Within GGA-PBEsol, Pt$_{2}$CuAgGa$_{4}$ (#6) is found to have an E$_{f}$ of -0.3 eV/atom.
Within r²SCAN, MnB$_{4}$ (#58) is found to have a largest B–ligand distance in the first coordination shell of 2.143 angstrom.
MgZnSiAl$_{2}$ (#107) (+1% uniaxial strain along [110]) was studied in SevenNet-0 (machine-learned potential), where its volume per atom equals 18 Å³ per atom.
Within GGA-PBEsol, K$_{2}$CaPbCl$_{6}$ (#225) is found to have a volume per atom of 33 Å³ per atom.
Within RPA@r²SCAN, Zr$_{2}$NbSb (#123) is found to have an E$_{f}$ of -0.5 eV/atom.
NaAlW$_{2}$O$_{8}$ (#164) was studied in GGA-PBEsol, where its strong-absorption onset (α = 10 μm⁻¹) equals 4.733 eV, its optical reflectance for 589 nm light equals 11.90 %, its n(589 nm) equals 2.054, its imaginary part of the refractive index at 589 nm equals 0.000 and its n(193 nm) equals 2.104. As measured, NaAlW2O8 (orthorhombic) has a refractive index of 1.658 (at 589 nm, least principal value).
Pt$_{3}$Ni$_{2}$Al (#65) was studied in GGA-PBEsol, where its polycrystalline longitudinal elastic wave velocity v$_{l}$ equals 4.821 km s⁻¹, its polycrystalline transverse sound velocity equals 2.426 km s⁻¹ and its Θ$_{D}$ (elastic) equals 342.5 K.
Within MS2, V$_{5}$RhIn$_{2}$ (#115) is found to have an average DOS within approximately ±0.2 eV of the Fermi level of 0.651 states/eV per atom.